[BEEF-vdW on rev-vdW-DF2 geometries] clean platinum (111) surface, ordered monolayer of the amine C10H6F17N (R-NH2 → RNH2*, R = 1H,1H,2H,2H-perfluorodecyl), coverage 3 molecules nm⁻², 1 per surface cell (remark: not checked against measurements): reaction energy per molecule (from the uncoated surface and the gas, negative if favourable) = -1.45 eV, work function of the uncoated surface = 5.92 eV
[optB88-vdW on rev-vdW-DF2 geometries] pristine RuAl(110), ordered monolayer of the amine C18H39N (R-NH2 → RNH2*, R = octadecyl), coverage 3.99 molecules nm⁻², 1 per surface cell (remark: not checked against measurements; r2SCAN+rVV10's magnetism here may be an artefact): reaction energy per molecule (from the uncoated surface and the gas, negative if favourable) = -3.11 eV
[optB88-vdW on rev-vdW-DF2 geometries] bare m-ZrO2(-111) surface, ordered monolayer of the phosphonic acid C12H11O3P (R-PO(OH)2 → RPO3H* + H*, R = biphenyl-4-yl, H* on a surface anion), coverage 4.51 molecules nm⁻², 2 per surface cell (remark: not checked against measurements; a proton has passed between the heads, so the equation gives their average form): reaction energy per molecule (from the uncoated surface and the gas, negative if favourable) = -3.46 eV
[r2SCAN+rVV10 on rev-vdW-DF2 geometries] clean rhodium (111) surface, ordered monolayer of the alcohol C18H38O (R-OH → RO* + ½ H2, R = octadecyl), coverage 5.36 molecules nm⁻², 1 per surface cell (remark: not checked against measurements): reaction energy per molecule (from the uncoated surface and the gas, negative if favourable) = -1.71 eV, work function of the uncoated surface = 5.25 eV
[BEEF-vdW on rev-vdW-DF2 geometries] clean rhenium (0001) surface, ordered monolayer of the phosphonic acid C4H11O3P (R-PO(OH)2 → RPO3H* + ½ H2, R = butyl), coverage 3.81 molecules nm⁻², 1 per surface cell (remark: not checked against measurements): reaction energy per molecule (from the uncoated surface and the gas, negative if favourable) = -1.95 eV, work function of the uncoated surface = 5.24 eV
[rev-vdW-DF2] bare tetragonal SrTiO3(001), TiO2-ended, ordered monolayer of the thiol C6H6S (R-SH → RS* + H*, R = phenyl, H* on a surface anion), coverage 3.3 molecules nm⁻², 1 per surface cell (remark: not checked against measurements): reaction energy per molecule (from the uncoated surface and the gas, negative if favourable) = -1.43 eV, reaction energy per area (from the uncoated surface and the gas, negative if favourable) = -4.7 eV/nm²
[BEEF-vdW on rev-vdW-DF2 geometries] bare Ta(110), ordered monolayer of the thiol C6HF5S (R-SH → RS* + ½ H2, R = pentafluorophenyl), 4.35 molecules per nm², 2 per cell (remark: not checked against measurements): reaction energy per molecule (from the uncoated surface and the gas, negative if favourable) = -2.62 eV, work function of the uncoated surface = 5.01 eV
[r2SCAN+rVV10 on rev-vdW-DF2 geometries] pristine AlN(10-10), ordered monolayer of the thiol C6H6S (R-SH → RS* + H*, R = phenyl, H* on a surface anion), coverage 3.24 molecules nm⁻², 1 per surface cell (remark: not checked against measurements): reaction energy per molecule (from the uncoated surface and the gas, negative if favourable) = -3.54 eV
[optB88-vdW on rev-vdW-DF2 geometries] bare Ir(111), ordered monolayer of the alkyne C8H6 (R-C≡CH → RCC* + ½ H2, R = phenyl), 5.24 molecules per nm², 2 per cell (remark: not checked against measurements; a thicker slab probably binds a little more strongly): reaction energy per molecule (from the uncoated surface and the gas, negative if favourable) = -1.76 eV
[optB88-vdW on rev-vdW-DF2 geometries] hydroxylated α-Al2O3(0001), with 15.3 bridging OH per nm², ordered monolayer of the silanetriol C6H7F9O3Si (O-H* + R-Si(OH)3 → O-Si(OH)2R* + H2O, R = 1H,1H,2H,2H-perfluorohexyl), 2.56 molecules per nm², 1 per cell (remark: not checked against measurements; the silanes aren't cross-linked): reaction energy per molecule (from the uncoated surface and the gas, negative if favourable) = -1.08 eV
[BEEF-vdW on rev-vdW-DF2 geometries] adsorbate-free rutile-type TiO2(110), ordered monolayer of the thiol C11H25NS (R-SH → RS* + H*, R = 11-aminoundecyl, H* on a surface anion), coverage 3.49 molecules nm⁻², 2 per surface cell (remark: not checked against measurements; sensitive to the slab's thickness; protons moved, so the layer isn't quite the equation's product): reaction energy per molecule (from the uncoated surface and the gas, negative if favourable) = -1.03 eV
[rev-vdW-DF2] clean silver (111) surface, ordered monolayer of the thiol C11H22S (R-SH → RS* + ½ H2, R = undec-10-enyl), coverage 4.63 molecules nm⁻², 1 per surface cell (remark: not checked against measurements; without the metal adatoms that real thiolates bind): reaction energy per molecule (from the uncoated surface and the gas, negative if favourable) = -1.53 eV, reaction energy per area (from the uncoated surface and the gas, negative if favourable) = -7.1 eV/nm²
[rev-vdW-DF2] pristine RuO2(110), ordered monolayer of the alcohol C12H26O (R-OH → RO* + H*, R = dodecyl, H* on a surface anion), coverage 5.1 molecules nm⁻², 2 per surface cell (remark: not checked against measurements; r2SCAN+rVV10's magnetism here may be an artefact; protons moved, so the layer isn't quite the equation's product; without spin, though the layer may be magnetic): reaction energy per molecule (from the uncoated surface and the gas, negative if favourable) = -2.34 eV, reaction energy per area (from the uncoated surface and the gas, negative if favourable) = -11.9 eV/nm²
[BEEF-vdW on rev-vdW-DF2 geometries] hydroxylated monoclinic HfO2(001) with 7.6 bridging OH per nm², ordered monolayer of the silanetriol C10H7F17O3Si (O-H* + R-Si(OH)3 → O-Si(OH)2R* + H2O, R = 1H,1H,2H,2H-perfluorodecyl), coverage 2.53 molecules nm⁻², 2 per surface cell (remark: not checked against measurements; the silanes aren't cross-linked): reaction energy per molecule (from the uncoated surface and the gas, negative if favourable) = -1.37 eV
[r2SCAN+rVV10 on rev-vdW-DF2 geometries] clean titanium (0001) surface, ordered monolayer of the amine C18H39N (R-NH2 → RNH2*, R = octadecyl), coverage 5.39 molecules nm⁻², 2 per surface cell (remark: not checked against measurements; r2SCAN+rVV10's magnetism here may be an artefact; without spin, though the layer may be magnetic): reaction energy per molecule (from the uncoated surface and the gas, negative if favourable) = -2.56 eV
[optB88-vdW on rev-vdW-DF2 geometries] clean nickel (111) surface, ordered monolayer of the amine C18H39N (R-NH2 → RNH2*, R = octadecyl), coverage 5.5 molecules nm⁻², 2 per surface cell (remark: not checked against measurements): reaction energy per molecule (from the uncoated surface and the gas, negative if favourable) = -2.84 eV